compound	space group	system	theory	remark	result
gaseous CrCl4	-	name: chromium tetrachloride	ωB97M-V//ωB97X-D3(BJ)	-	cation relaxation energy (E_relaxed − E_neutral geometry) -0.20 eV; E(anion//anion) − E(anion//neutral) -0.74 eV
alpha-quartz silicon dioxide	-	As incorporated on the Si sublattice (As_Si), charge 0, spin 1/2, about C2 symmetry, nucleus: O with 1 Si at 1.63 Å and 1 As at 1.74 Å, 1.74 Å from the atom with the most spin, mean of 2 alike	DFT-HSE06	this charge is never the stable one	a_iso(¹⁷O) -23.6 MHz; ¹⁷O anisotropic HFCC A_aniso (A∥ = A_iso + 2A_aniso) -7.57 MHz; e²qQ/h for ¹⁷O -7.88 MHz; ηQ 0.38; Voronoi spin population of the atom 0.040 electrons; s-orbital spin population in the atom's PAW sphere 0.003 electrons
the gas-phase ligand exchange ScCl3 + Zn(C2H5)2 → Sc(C2H5)Cl2 + Zn(C2H5)Cl	-	-	CCSD(T)//ωB97X-D3(BJ)	not checked against measurements	molar reaction enthalpy ΔrH at T = 298 K 39.1 kJ mol⁻¹
NbNiP₂	Pnma	geometry optimized at the r²SCAN level, axis convention b < a < c	PBEsol + Boltzmann transport with a constant mean free path	not checked against measurements	transverse orbital magnetoresistance ratio averaged over three axes for field times mean free path of 100 T nm 2.0 %; transverse orbital magnetoresistance ratio averaged over three axes for field times mean free path of 1000 T nm 53 %; three-axis-averaged longitudinal orbital magnetoresistance at Bλ = 100 T·nm 0.86 %; three-axis-averaged longitudinal orbital magnetoresistance at Bλ = 1000 T·nm 22 %
polar orthorhombic Hf₀.₅Zr₀.₅O₂ doped with 6.25% Al (cation-site basis) with both compensating (1.56%) and uncompensated (1.56%) vacancies on the O sites	-	zero external stress, single Hf₁₅Zr₁₅Al₂O₆₂ SQS cell, concerted ferroelectric switching via tetragonal geometry	r2SCAN+rVV10	the tetragonal structure is distorted	mean anion displacement relative to the cations 0.503 angstrom; path-averaged effective charge of an anion -2.11 e
Co(0001) with an adatom	-	reaction Co* + CO(g) → Co(CO)(g) at the added Co atom (originally bonded to 3 Co), 1.31 nm² cell	r2SCAN+rVV10	not checked against measurements	ΔE_overall per atom removed 2.37 eV
clean amorphous Al₂O₃ surface	-	ligand transfer O* + Hacac → O-H* + acac*, which hands acac to a top Al atom (originally bonded to 3 O), surface unit cell of 1.11 nm²	ωB97M-V//r2SCAN+rVV10	not checked against measurements; one patch of a glass that a learned potential made	adsorption energy of the unreacted molecule (negative = exothermic) -1.95 eV; reaction energy from the separated reactants to the product -2.82 eV; reaction energy (from the separated reactants to the product, in the surface's lowest form found) -3.22 eV
Ga-Zn-O in the amorphous phase (Ga:Zn at. ratio 5:1)	-	hydroxyl's H at interstitial H (charge -1; with two electrons trapped on metals)	DFT-r2SCAN	such values missed their lab check, which had only other elements; a learned potential made the glass; some sites may ionize in a larger cell; some sites include a lasting rearrangement of the glass; most sites are probably less stable than at charge +1	²H nuclear quadrupole coupling constant C_Q (mean absolute value, 8 sites) 0.279 MHz; smallest ²H NMR quadrupolar coupling magnitude C_Q in a set of 8 sites 0.262 MHz; ²H quadrupole coupling e²qQ/h (C_Q), largest magnitude among 8 sites 0.300 MHz; spread (1 s.d.) in the absolute value of the nuclear quadrupole coupling constant C_Q of ²H among 8 sites 0.012 MHz; size of the quadrupole coupling C_Q of ²H (mean over the 4 sites where its O is bonded to 2 Ga) 0.275 MHz; mean magnitude of the ²H quadrupolar coupling constant C_Q over the 3 sites whose O is bonded to 1 Ga and 1 Zn 0.288 MHz
rutile TiO₂ supercell (8 formula units) with 1 Ge substituting for Ti	-	film with 0% biaxial strain in the (110) plane, C2/m symmetry, ideal rutile frame with a ≤ b, single-domain state at constant strain and 0 K	DFT (LDA)	the same calculation in r2SCAN+rVV10 missed its lab check; for one orientation of the dopants; undoped rutile TiO2 comes out much too soft	mean static dielectric constant ε0 135; total (electronic + ionic) out-of-plane dielectric constant 129; εs along a 127; static dielectric constant along b 127; static relative permittivity along the c axis 151
gaseous WF5(OH)	-	-	PBE0-D3(BJ)	-	magnitude of the dipole moment 3.15 D; ε_HOMO -11.39 eV; theoretical frontier orbital energy gap 7.47 eV; zero-point correction 65.9 kJ mol⁻¹; absolute entropy at 298 K (standard state) 391 J/(mol K); harmonic ν̃ of the most intense IR band 700 1/cm
gaseous TaHCp2	-	-	ωB97M-V//ωB97X-D3(BJ)	the singlet is spin-contaminated, so the true gap may be twice this; strong spin-orbit coupling is left out	ES − ET 24.5 kJ mol⁻¹
a-Ta₂O₅ slab with 4.7 surface OH per nm²	-	reaction MoF6 → MoF5* + F* (with one of the surface's O pulled off it and onto the Mo in the product's settled form), 10 Pa gas pressure, 1.27 nm² cell	transition-state theory on HSE06-D3(BJ)//r2SCAN+rVV10	r2SCAN+rVV10 missed its lab check on sticking probabilities; includes a surface proton's move; one patch of a glass that a learned potential made; the slab has a lower form; with estimated vibrations	common logarithm of the forward reaction rate coefficient (per second, from the adsorbed state) at 250 °C 6.7